Computed values

According to detailed balance with unit sticking on r2SCAN+rVV10//rev-vdW-DF2, MoI4 adsorbed on Si-terminated hexagonal MoSi2(10-11) (remark: the same calculation in rev-vdW-DF2 missed its lab check on binding energies; the surface itself rearranges) has a log10 of the thermal desorption rate constant k_des in s⁻¹ at 200 °C of -19.0, a log10 of the thermal desorption rate constant k_des in s⁻¹ at 300 °C of -12.4 and a log10 of the thermal desorption rate constant k_des in s⁻¹ at 400 °C of -7.8. At the detailed balance with unit sticking on r2SCAN+rVV10//rev-vdW-DF2 level, cyclo[CH2CH2CH2CHCH] adsorbed on Al-terminated RuAl(100) (remark: the same calculation in rev-vdW-DF2 missed its lab check on binding energies) shows a log10 of the thermal desorption rate constant k_des in s⁻¹ at 200 °C of 8.5, a log10 of the thermal desorption rate constant k_des in s⁻¹ at 300 °C of 10.2 and a log10 of the thermal desorption rate constant k_des in s⁻¹ at 400 °C of 11.3. According to detailed balance with unit sticking on RPBE//rev-vdW-DF2, the AlHCl2/Ru(0001) adsorption system (remark: the same calculation in rev-vdW-DF2 missed its lab check on binding energies) has a log10 of the thermal desorption rate constant k_des in s⁻¹ at 200 °C of -4.2, a log10 of the thermal desorption rate constant k_des in s⁻¹ at 300 °C of -0.6 and a log10 of the thermal desorption rate constant k_des in s⁻¹ at 400 °C of 1.9. According to detailed balance with unit sticking on rev-vdW-DF2, SiH3CH2CHCH2 adsorbed on Ni/Si-terminated NiSi(010) (axes b < a < c) (remark: this method missed its lab check on binding energies) has a log10 of the thermal desorption rate constant k_des in s⁻¹ at 200 °C of -8.5, a log10 of the thermal desorption rate constant k_des in s⁻¹ at 300 °C of -3.5 and a log10 of the thermal desorption rate constant k_des in s⁻¹ at 400 °C of 0.0. According to detailed balance with unit sticking on RPBE//rev-vdW-DF2, HCN adsorbed on Ir(211) (remark: the same calculation in rev-vdW-DF2 missed its lab check on binding energies) has a log10 of the thermal desorption rate constant k_des in s⁻¹ at 200 °C of 1.8, a log10 of the thermal desorption rate constant k_des in s⁻¹ at 300 °C of 4.3 and a log10 of the thermal desorption rate constant k_des in s⁻¹ at 400 °C of 6.0. At the detailed balance with unit sticking on RPBE//rev-vdW-DF2 level, the CO/Mo(321) adsorption system (remark: the same calculation in rev-vdW-DF2 missed its lab check on binding energies) shows a log10 of the thermal desorption rate constant k_des in s⁻¹ at 200 °C of -0.5, a log10 of the thermal desorption rate constant k_des in s⁻¹ at 300 °C of 2.4 and a log10 of the thermal desorption rate constant k_des in s⁻¹ at 400 °C of 4.4. At the detailed balance with unit sticking on r2SCAN+rVV10//rev-vdW-DF2 level, CH2CHCCH/IrSi(011), Si-terminated, axes b < a < c (remark: the same calculation in rev-vdW-DF2 missed its lab check on binding energies) shows a log10 of the thermal desorption rate constant k_des in s⁻¹ at 200 °C of -14.2, a log10 of the thermal desorption rate constant k_des in s⁻¹ at 300 °C of -8.3 and a log10 of the thermal desorption rate constant k_des in s⁻¹ at 400 °C of -4.2. According to detailed balance with unit sticking on optB88-vdW//rev-vdW-DF2, MoOI4 adsorbed on Si-terminated Mo5Si3(110) (remark: the same calculation in rev-vdW-DF2 missed its lab check on binding energies; some starts fell apart, so it may be short-lived) has a log10 of the thermal desorption rate constant k_des in s⁻¹ at 200 °C of -27.0, a log10 of the thermal desorption rate constant k_des in s⁻¹ at 300 °C of -19.0 and a log10 of the thermal desorption rate constant k_des in s⁻¹ at 400 °C of -13.4. At the detailed balance with unit sticking on r2SCAN+rVV10//rev-vdW-DF2 level, atomic I adsorbed on N/Ti-terminated TiN(100) (remark: the same calculation in rev-vdW-DF2 missed its lab check on binding energies) shows a log10 of the thermal desorption rate constant k_des in s⁻¹ at 200 °C of -20.1, a log10 of the thermal desorption rate constant k_des in s⁻¹ at 300 °C of -14.2 and a log10 of the thermal desorption rate constant k_des in s⁻¹ at 400 °C of -10.1. According to detailed balance with unit sticking on optB88-vdW//rev-vdW-DF2, adsorbed TiI3 on Si–Ti-terminated C54-TiSi2(131) (lattice constants ordered a < b < c) (remark: the same calculation in rev-vdW-DF2 missed its lab check on binding energies) has a log10 of the thermal desorption rate constant k_des in s⁻¹ at 200 °C of -29.2, a log10 of the thermal desorption rate constant k_des in s⁻¹ at 300 °C of -21.0 and a log10 of the thermal desorption rate constant k_des in s⁻¹ at 400 °C of -15.2. At the detailed balance with unit sticking on optB88-vdW//rev-vdW-DF2 level, the CH3OH/Ni(111) adsorption system (remark: the same calculation in rev-vdW-DF2 missed its lab check on binding energies) shows a log10 of the thermal desorption rate constant k_des in s⁻¹ at 200 °C of 9.8, a log10 of the thermal desorption rate constant k_des in s⁻¹ at 300 °C of 10.8 and a log10 of the thermal desorption rate constant k_des in s⁻¹ at 400 °C of 11.5. According to detailed balance with unit sticking on rev-vdW-DF2, H2O(ads) on CoSi(100) with Co/Si termination (remark: this method missed its lab check on binding energies) has a log10 of the thermal desorption rate constant k_des in s⁻¹ at 200 °C of 9.0, a log10 of the thermal desorption rate constant k_des in s⁻¹ at 300 °C of 10.1 and a log10 of the thermal desorption rate constant k_des in s⁻¹ at 400 °C of 10.8. According to detailed balance with unit sticking on optB88-vdW//rev-vdW-DF2, Hacac adsorbed on Al/Ir-terminated IrAl(110) (Hacac: acetylacetone (enol)) (remark: the same calculation in rev-vdW-DF2 missed its lab check on binding energies) has a log10 of the thermal desorption rate constant k_des in s⁻¹ at 200 °C of 4.0, a log10 of the thermal desorption rate constant k_des in s⁻¹ at 300 °C of 6.7 and a log10 of the thermal desorption rate constant k_des in s⁻¹ at 400 °C of 8.6. According to detailed balance with unit sticking on rev-vdW-DF2, AlH2Cp adsorbed on Al-terminated Al3Ti(110) (remark: this method missed its lab check on binding energies) has a log10 of the thermal desorption rate constant k_des in s⁻¹ at 200 °C of -5.3, a log10 of the thermal desorption rate constant k_des in s⁻¹ at 300 °C of -1.2 and a log10 of the thermal desorption rate constant k_des in s⁻¹ at 400 °C of 1.6. According to detailed balance with unit sticking on r2SCAN+rVV10//rev-vdW-DF2, HCN adsorbed on Al/Rh-terminated RhAl(110) (remark: the same calculation in rev-vdW-DF2 missed its lab check on binding energies) has a log10 of the thermal desorption rate constant k_des in s⁻¹ at 200 °C of 0.5, a log10 of the thermal desorption rate constant k_des in s⁻¹ at 300 °C of 3.3 and a log10 of the thermal desorption rate constant k_des in s⁻¹ at 400 °C of 5.2. At the detailed balance with unit sticking on r2SCAN+rVV10//rev-vdW-DF2 level, adsorbed SiCl3F on the Ru/Si-terminated (110) surface of CsCl-type RuSi (remark: the same calculation in rev-vdW-DF2 missed its lab check on binding energies) shows a log10 of the thermal desorption rate constant k_des in s⁻¹ at 200 °C of 11.5, a log10 of the thermal desorption rate constant k_des in s⁻¹ at 300 °C of 12.2 and a log10 of the thermal desorption rate constant k_des in s⁻¹ at 400 °C of 12.6.